{"compound": "hexagonal GaN", "system": "F_{N}-Mn_{Ga} complex, charge +2, spin 2, about Cs symmetry, nucleus: Mn with 3 N at 1.90 to 1.92 Å and 1 F at 2.29 Å, part of the defect and with the most spin", "method": "PBEsol on HSE06 geometries", "remark": "transition-metal guests' couplings missed their lab check; the orbital term is left out, and may be large", "⁵⁵Mn Fermi contact parameter [MHz]": 22.5, "A_aniso(⁵⁵Mn) (A∥ = A_iso + 2A_aniso) [MHz]": 21.2}